DFT results

Within r²SCAN+rVV10 with HSE06 band edges, the Pt2B(10-10) (P63/mmc)/AlInP2(100) (P-4m2) [zincblende (110)] interface (remark: this method failed a lab check: a barrier's change between two metals on one substrate) is found to have a ΦBn of 1.36 eV and a ΦBp of 0.83 eV. Within r²SCAN with HSE06 band edges, the CaSi–GaN(000-1) interface (remark: this method failed its lab check) is found to have a ΦBn of 1.28 eV and a ΦBp of 1.87 eV. Within a dielectric-dependent hybrid with spin–orbit coupling, the BaTiO3/KTaxSb1−xO3 (x = 0.75) heterojunction, coherently strained to (001)-oriented BaTiO3 is found to have a VBO (BaTiO3 − KTa0.75Sb0.25O3) of 0.522 eV, a theoretical bandgap of BaTiO3 of 3.187 eV and a theoretical bandgap of KTa0.75Sb0.25O3 of 4.095 eV. the AlxGa1−xAs (x = 0.125)/AlxGa1−xAs (x = 0.625) heterojunction, coherently strained to (001)-oriented GaAs was studied in HSE06 with spin–orbit coupling, where its CBO (Al0.625Ga0.375As − Al0.125Ga0.875As) equals 0.227 eV, its VBO (Al0.125Ga0.875As − Al0.625Ga0.375As) equals 0.289 eV, its theoretical bandgap of Al0.125Ga0.875As equals 1.439 eV and its theoretical bandgap of Al0.625Ga0.375As equals 1.955 eV. Within r²SCAN with HSE06 band edges, Hf2Ga on AlGaN2(000-1) (remark: this method failed its lab check) is found to have a ΦBn of 2.46 eV and a ΦBp of 1.73 eV. Within r²SCAN+rVV10, SnF4(001) (I4/mmm) covered by CuAl2(110) (I4/mcm) is found to have a shortest film–substrate distance of 1.66 Å and an interfacial dipole of -2.61 eV. the C49-TiSi2–N-terminated diamond(001) interface was studied in r2SCAN, where its interfacial energy equals 2.17 J m⁻². Within r²SCAN+rVV10 with HSE06 band edges, Si3Ge(112) (P-4m2) [diamond structure (110)] on a ZnAl2O4(110) (Fd-3m) substrate is found to have a VBO (Si3Ge − ZnAl2O4) of 3.55 eV and a CBO (Si3Ge − ZnAl2O4) of -1.66 eV. the Gd5Si3–Si(111) interface, with segregated H was studied in r2SCAN, where its interfacial energy equals -0.10 J m⁻². the HfN(100) (Fm-3m)/FeSi(100) (P213) interface was studied in r²SCAN+rVV10 with HSE06 band edges (remark: this method failed a lab check: a barrier's change between two metals on one substrate), where its ΦBn equals 0.79 eV and its ΦBp equals 0.67 eV. Within r2SCAN, the Y3Au2–CdSe(0001) interface is found to have an interfacial energy of -1.69 J m⁻². Te_Ge or Te_Si substitutional defect at the NiSi0.5Ge0.5(010)/Si0.5Ge0.5(001) interface (impurity sheet density 1.62×10¹⁴ cm⁻²) was studied in HSE06 (remark: a nearly equal site gives another shift; a lone dopant may differ; an idealized interface; the same calculation in r2SCAN failed its lab check), where its Schottky barrier height for electrons equals 0.35 eV and its φB,p equals 0.57 eV.